Calculated properties

[GFN1-xTB (tight binding)] Ge5Si in Imm2: minimum optical phonon frequency ω_min at the Γ point (imaginary modes negative) = 65.81 1/cm
[WC] ordered In0.5Al0.5Sb in Cm: volume per atom = 26 A^3/atom
[PBE+D3(BJ)] AlB5As6 in P-62m: mass per unit volume = 3.969 g/cm3, mean distance to the closest neighbouring atom = 1.994 Å, cell length a = 6.059 Å, lattice parameter c = 6.982 Å, As-site bond distance averaged over the first neighbor shell = 1.976 Å
[PBE0@PBE] ordered Ba0.5Ca0.5WO4 in I-4, at a pressure of 10 GPa: calculated Eg (direct) = 6.805 eV
[HSE06] BAl3N4 in P-43m: calculated band gap = 4.6 eV
[LDA] niobium(III) nitride (NbN) in I41md (remark: without LO-TO splitting): highest phonon wavenumber at q = 0 (without LO–TO splitting) = 596 1/cm
[PBE] Pt5Al3 in Pbam, ε_biax = +2.4% in the (001) plane: calculated band gap = 0.0 eV
[PBEsol] Co2Ni3Si10 in Immm, +2% biaxial strain in the (001) plane: first-shell Ni bond distance (max.) = 2.364 Å, lattice strain perpendicular to the (001) planes = -1.447 %